We ran GGA-PBEsol on Mg2SiGeBi4 (space group I-4) and found that its volume is 33.4 Å³/atom. We ran SevenNet-0 (machine-learned potential) on Al2PtRh (space group Fm-3m) and found that its volume is 14.1 Å³/atom. When LaSe2 (space group C2/m) is calculated with PET-OMat-S (machine-learned potential), the volume is 29.9 Å³/atom. When ZrHfS3Te (space group P3m1) (under biaxial strain of +0.75% in the (0001) plane) is calculated with HSE06+D3(BJ), the volume is 23.2 Å³/atom. We ran LDA on Ge3SeTe2 (space group P3m1) and found that its volume is 24.4 Å³/atom. We ran LDA on SnCs2Cl4IBr (space group I4mm) and found that its volume is 30.7 Å³/atom. We ran r2SCAN+D3(BJ) on HfSiSe4 (space group I4_1/amd) and found that its volume is 24.2 Å³/atom. We ran r²SCAN on Al3Ag (space group Cmcm) and found that its volume is 16.4 Å³/atom. When CuPtCo (space group P4/nmm) is calculated with LDA, the volume is 12.0 Å³/atom. We ran GGA-PBEsol on TaZrCo4Si4 (space group Cmmm) (under biaxial strain of -0.8% in the (001) plane) and found that its volume is 12.6 Å³/atom. When In4WHf (space group F-43m) is calculated with HSE, the volume is 20.8 Å³/atom. We ran PBEsol+D3(BJ) on ordered Mg0.5Zn0.5S (space group R3m) (under biaxial strain of -4.5% in the (0001) plane) and found that its volume is 19.5 Å³/atom. When ordered Ni5Sn0.5Si0.5 (space group C2/m) is calculated with r²SCAN, the volume is 11.2 Å³/atom. We ran r²SCAN on Mn3V2Hf (space group P4/mmm) (remark: doubtful) and found that its volume is 15.0 Å³/atom. We ran HISS on Sn2Ca (space group P-3m1) and found that its volume is 30.6 Å³/atom. When AuPtBa2 (space group Amm2) (under 3 GPa pressure) is calculated with GGA-PBEsol, the volume is 28.1 Å³/atom.